First-principles data

When B on C's site near the interface of SiO2 on 4H-SiC(11-20) (2.2 Å into the 4H-SiC from interface 1) is calculated with HISS (remark: one site in one model; includes a wider rearrangement of the stack; the same calculation in HSE06 missed its lab check), the defect level (+3/+2) above EV of 4H-SiC is 0.09 eV, the defect level (+2/+1) above EV of 4H-SiC is 0.26 eV and the defect level (+1/-1) above EV of 4H-SiC is 1.40 eV.

When interstitially incorporated C close to where the Al2O3 film meets the 4H-SiC(0001) substrate (3.6 Å into the 4H-SiC from interface 2, the C face, (000-1), of 4H-SiC against Al2O3, bonded to 1 C + 3 Si at charge +2, bonded to 1 C + 3 Si at charge -2) is calculated with r²SCAN (remark: one site in one model; a metastable level in HSE06; includes a wider rearrangement of the stack; not converged with the cell's size; the same calculation in HSE06 missed its lab check), the defect level (+2/+1) above EV of 4H-SiC is 0.83 eV and the defect level (+1/0) above EV of 4H-SiC is 0.55 eV.